DFT results

## TcBe3 (space group Pm-3m)
GGA-PBE results
ρ: 5.39 g/cc
E_hull (compound itself excluded from the hull): 57 meV/atom
cohesive energy (E_coh): 4.77 eV/atom
DOS(E_F): 0.66 per eV per atom

## monoclinic KSbBr2F2 (space group P2/c, no. 13)
r2SCAN+rVV10 results
ρ: 3.78 g/cc
E_hull (compound itself excluded from the hull): 55 meV/atom
cohesive energy (E_coh): 3.32 eV/atom

## orthorhombic BiSrO2Cl (space group Cmcm, no. 63)
r²SCAN results
ρ: 6.03 g/cc
E_hull (compound itself excluded from the hull): -52 meV/atom
cohesive energy (E_coh): 4.44 eV/atom

## hexagonal AuCaSb (space group P63mc, no. 186)
r²SCAN results
ρ: 7.90 g/cc
cohesive energy (E_coh): 3.61 eV/atom
DOS(E_F): 0.024 per eV per atom

## rhombohedral Bi2CaLi4 (space group R-3m, no. 166)
r²SCAN results
ρ: 4.96 g/cc
E_hull (compound itself excluded from the hull): 9 meV/atom
cohesive energy (E_coh): 2.62 eV/atom

## orthorhombic Al2Mg10Sr5N12 (space group Amm2, no. 38), non-spin-polarized
r2SCAN+rVV10 results
ρ: 3.66 g/cc
cohesive energy (E_coh): 4.15 eV/atom

## tetragonal Sn2Pt2La (space group P4/nmm, no. 129)
r²SCAN results
ρ: 11.19 g/cc
E_hull (compound itself excluded from the hull): 15 meV/atom
cohesive energy (E_coh): 5.34 eV/atom
DOS(E_F): 0.53 per eV per atom

## orthorhombic BeCsF3 (space group Cmc21, no. 36)
r²SCAN results
ρ: 3.61 g/cc
E_hull (compound itself excluded from the hull): -1 meV/atom
cohesive energy (E_coh): 4.81 eV/atom

## hexagonal CdAuTh (space group P-62m, no. 189)
r²SCAN results
ρ: 12.42 g/cc
cohesive energy (E_coh): 4.06 eV/atom
DOS(E_F): 0.734 per eV per atom

## monoclinic TeIBr (space group P21/c, no. 14)
optB86b-vdW results
ρ: 4.60 g/cc

## triclinic In3Ba2KBr8 (space group P1, no. 1)
r2SCAN+rVV10 results
ρ: 4.59 g/cc
cohesive energy (E_coh): 3.46 eV/atom

## 9R-barium germanate
r²SCAN results
ρ: 6.56 g/cc
E_hull (compound itself excluded from the hull): 92 meV/atom
cohesive energy (E_coh): 5.30 eV/atom
measured: BaGeO3 (hexagonal): density 4.73 g/cm³

## cubic Ir2LiSb (space group Fm-3m, no. 225)
r²SCAN results
ρ: 14.61 g/cc
E_hull (compound itself excluded from the hull): 97 meV/atom
cohesive energy (E_coh): 4.86 eV/atom
DOS(E_F): 0.48 per eV per atom

## hexagonal RuZr6Sb2 (space group P-62m, no. 189)
r²SCAN results
ρ: 7.56 g/cc
E_hull (compound itself excluded from the hull): 7 meV/atom
cohesive energy (E_coh): 5.72 eV/atom
DOS(E_F): 0.96 per eV per atom

## orthorhombic NpMgO4 (space group Cmmm, no. 65)
r²SCAN results
ρ: 7.29 g/cc
E_hull (compound itself excluded from the hull): -63 meV/atom
cohesive energy (E_coh): 5.94 eV/atom

## tetragonal ZrHfAs (space group I4/mmm, no. 139)
r²SCAN results
ρ: 9.80 g/cc
E_hull (compound itself excluded from the hull): 62 meV/atom
cohesive energy (E_coh): 5.90 eV/atom
DOS(E_F): 0.50 per eV per atom

## rhombohedral La2CO (space group R-3m, no. 166)
r²SCAN results
ρ: 6.57 g/cc
E_hull (compound itself excluded from the hull): 82 meV/atom
DOS(E_F): 0.11 per eV per atom

## rhombohedral TlLi2B2 (space group R-3m, no. 166)
r2SCAN+rVV10 results
ρ: 5.81 g/cc
E_hull (compound itself excluded from the hull): 104 meV/atom
cohesive energy (E_coh): 3.79 eV/atom
DOS(E_F): 0.22 per eV per atom

## tetragonal Al4CS4 (space group I-4, no. 82)
r²SCAN results
ρ: 2.49 g/cc
E_hull (compound itself excluded from the hull): -55 meV/atom
cohesive energy (E_coh): 4.82 eV/atom

## trigonal Mo2BTeSe4 (space group P-3m1, no. 164)
r2SCAN+D4 results
ρ: 6.43 g/cc

## cubic LiTe7 (space group Pm-3m, no. 221)
r2SCAN+rVV10 results
ρ: 6.16 g/cc
cohesive energy (E_coh): 2.57 eV/atom
DOS(E_F): 0.399 per eV per atom

## PbSeO3 (space group P21/m)
r2SCAN+rVV10 results
ρ: 7.14 g/cc
E_hull (compound itself excluded from the hull): -63 meV/atom
cohesive energy (E_coh): 4.03 eV/atom
measured: density 7 g/cm³ (monoclinic, 298 K)

## rhombohedral ordered Rb0.5K0.5GeI3 (space group R3, no. 146)
r²SCAN results
ρ: 3.87 g/cc
E_hull (compound itself excluded from the hull): 18 meV/atom
cohesive energy (E_coh): 2.55 eV/atom

## UMoB4 (space group P6/mmm)
r²SCAN results
ρ: 10.60 g/cc
E_hull (compound itself excluded from the hull): 22 meV/atom
cohesive energy (E_coh): 6.53 eV/atom
DOS(E_F): 0.58 per eV per atom

## tetragonal BiBaRa (space group P4/nmm, no. 129)
r2SCAN+rVV10 results
ρ: 6.83 g/cc
E_hull (compound itself excluded from the hull): 36 meV/atom
cohesive energy (E_coh): 3.09 eV/atom

## orthorhombic TaNCl (space group Pmmn, no. 59)
r2SCAN+rVV10 results
ρ: 7.37 g/cc
E_hull (compound itself excluded from the hull): 70 meV/atom
cohesive energy (E_coh): 6.24 eV/atom
DOS(E_F): 0.31 per eV per atom

## cubic Sn23K4 (space group I-43m, no. 217), non-spin-polarized
r2SCAN+rVV10 results
ρ: 5.15 g/cc
cohesive energy (E_coh): 3.20 eV/atom
DOS(E_F): 0.335 per eV per atom

## RbCu3Cl4 (space group I222)
r2SCAN+rVV10 results
ρ: 3.67 g/cc
E_hull (compound itself excluded from the hull): 49 meV/atom
cohesive energy (E_coh): 3.33 eV/atom

## Cs2CdZrSe4 (space group Fddd)
r²SCAN results
ρ: 3.00 g/cc
E_hull (compound itself excluded from the hull): 113 meV/atom
cohesive energy (E_coh): 3.59 eV/atom

## trigonal In3Li2 (space group P-3m1, no. 164)
r²SCAN results
ρ: 5.60 g/cc
cohesive energy (E_coh): 2.30 eV/atom
DOS(E_F): 0.356 per eV per atom

## rhombohedral Pd2TlS3 (space group R-3m, no. 166)
r²SCAN results
ρ: 6.45 g/cc
E_hull (compound itself excluded from the hull): -12 meV/atom
cohesive energy (E_coh): 3.64 eV/atom

## orthorhombic RuTc2Ta2Zr (space group Cmmm, no. 65)
r²SCAN results
ρ: 12.67 g/cc
E_hull (compound itself excluded from the hull): 47 meV/atom
cohesive energy (E_coh): 7.32 eV/atom
DOS(E_F): 0.23 per eV per atom